## BaCa3Ti4O12 (space group Pm)
r²SCAN+rVV10 results
theoretical band-gap energy: 2.67 eV

## CuInGeS4 (space group I-4)
r²SCAN+rVV10 results
theoretical density: 4.24 g/cc
energy relative to competing phases: 7 meV per atom
cohesive energy (E_coh): 3.85 eV atom⁻¹
experimental value: CuInGeS4 (tetragonal): density = 4.02 g/cm³ (directly measured density)